Computed values

GaAl3N3P (space group P3m1), (11-20) surface, 5.0 Å film | PBE | ionisation energy 5.14 eV